Computed values

- AlBP$_2$, sheet: PBEsol+SOC electron affinity (EA) 3.67 eV
- gallium selenide (GaSe), sheet: LDA electron affinity (EA) 3.77 eV
- BiSbSe$_3$, sheet: HSE06@PBE electron affinity (EA) 4.88 eV
- arsenic telluride (As$_2$Te$_3$), sheet, +1.5% uniaxial strain along a shortest lattice vector: r²SCAN electron affinity (EA) 4.35 eV
- Bi$_2$SeTe$_2$, sheet: r²SCAN electron affinity (EA) 4.43 eV
- copper(I) bromide (CuBr), sheet: HSE electron affinity (EA) 3.08 eV
- HfW$_2$S$_3$Se$_3$, sheet, +0.5% biaxial strain in its plane: HSE06@PBE electron affinity (EA) 5.10 eV
- ordered W$_{0.5}$Mo$_{0.5}$Se$_{0.75}$S$_{0.25}$Te, sheet: GGA-PBEsol (remark: doubtful) electron affinity (EA) 4.30 eV
- Hf$_3$S$_5$Te, sheet, +6% biaxial strain in its plane: GGA-PBE (remark: doubtful) electron affinity (EA) 4.78 eV
- GeSSe, sheet, on the lattice of SnSSe: revPBE electron affinity (EA) 5.93 eV
- GeBiSbTe4, 2D form: HSE (remark: doubtful) electron affinity (EA) 4.90 eV
- SnCl2, sheet: SCAN electron affinity (EA) 4.33 eV